Calculated properties

Task: estimate the r2SCAN-D4//ωB97X-D3(BJ) result for the ionizing electron–Zr(OH)4 collision in the gas phase that yields the Zr(OH)3 cation, a neutral OH fragment and 2 free electrons (remark: not checked against measurements).
Answer: thermochemical threshold energy at 0 K 11.57 eV

Q: What does B2GP-PLYP-D3(BJ)//ωB97X-D3(BJ) give for the gas-phase dissociative ionization e⁻ + n-Si4H10 → SiH3SiHSiH2SiH3 + H⁺ + 2 e⁻ (parent molecule: tetrasilane) (remark: not checked against measurements)?
A: The thermochemical threshold energy at 0 K is 17.13 eV.

Q: What does r2SCAN on r2SCAN+rVV10 geometries give for a surface N atom (bonded to 2 H and Si, and to Zn of the adsorbate; level with the adsorbate-free surface's top heavy atom) beside intact adsorbed ZnEt2 on β-Si3N4 (0001) with surface densities of 6.0 nm⁻² for NH2 and 6.0 nm⁻² for NH (areal coverage of 0.67 per square nanometer)?
A: The Bader charge of N (ground state) is -1.59 e and the Bader charge of N (with the core hole, counting its charge) is -1.43 e.

Q: What does harmonic transition-state theory on RPBE//rev-vdW-DF2 give for dissociation of adsorbed Al(CH3)2Cl into Al(CH3)2* and Cl* on Al-terminated Al3Ti(110) (remark: an adsorbate has partly split; only an estimate, as no saddle converged)?
A: The log10 of the forward rate constant in s⁻¹ (200 °C) is 13.0, the log10 of the forward rate constant in s⁻¹ (300 °C) is 13.0 and the log10 of the forward rate constant in s⁻¹ (400 °C) is 12.9.